Computed values

Q: What does DLPNO-CCSD(T)/CBS//B3LYP-D4 plus ωB97M-V/SMD solvation give for the aqueous cleavage of the Si-N bond of Si(NH2)3-N(SiH3)2 (a cluster model of silicon nitride) by F⁻ (3 further explicit waters, etchant at 1 mol/L, associative path) (remark: this method missed its lab check; ωB97M-V's Si-N barriers are far below those from measured etch rates)?
A: The largest free energy barrier at 25 °C measured from the reactants or any preceding minimum is 88.2 kJ/mol and the decadic logarithm of the Eyring–Polanyi rate per bond in s⁻¹ at 25 °C with etchant at 1 mol dm⁻³ is -2.7.

Q: What does PBE0-D3(BJ)/SMD//B3LYP-D4 give for aqueous-phase scission of the aluminum–oxygen bond in AlF₂(H₂O)-OAl(OH)₂(H₂O) (a molecular model for Al₂O₃) by the F⁻ ion (explicit solvation by 3 further H2O, 1 mol dm⁻³ etchant, mechanism in which the metal first coordinates the new ligand) (remark: this method missed its lab check; the metal has fewer neighbors than in many solids, so may react far more easily than its film; the metal may hold too few waters; ωB97M-V's barriers on metals are below measured ones; forms with a further bridge, which can be much lower, were left out)?
A: The largest free energy barrier at 25 °C measured from the reactants or any preceding minimum is 34.3 kJ/mol and the decadic logarithm of the Eyring–Polanyi rate per bond in s⁻¹ at 25 °C with etchant at 1 mol dm⁻³ is 6.8.

Q: What does r²SCAN+rVV10//rev-vdW-DF2 give for the reaction Sc(MeCp)3(g) + 3 Al(C2H5)3(g) → Al3Sc(s) + 3 cyclo[C(CH2)CHCHCHCH](g) + 9 C2H4(g) + 6 H2(g) (remark: this method missed its lab check, putting depositions too far uphill)?
A: The electronic energy of reaction is 15.01 eV, the reaction Gibbs energy at 200 °C with all gaseous species at partial pressures of 1 bar is 4.49 eV, the reaction Gibbs energy at 300 °C with all gaseous species at partial pressures of 1 bar is 2.66 eV and the reaction Gibbs energy at 400 °C with all gaseous species at partial pressures of 1 bar is 0.85 eV.

Q: What does B2GP-PLYP-D3(BJ)//ωB97X-D3(BJ) give for the gas-phase dissociative ionization e⁻ + HfF4(NCMe) → HfF4⁺ + MeCN + 2 e⁻ (NCMe: acetonitrile) (remark: not checked against measurements)?
A: The thermodynamic threshold (T = 0 K) is 15.12 eV.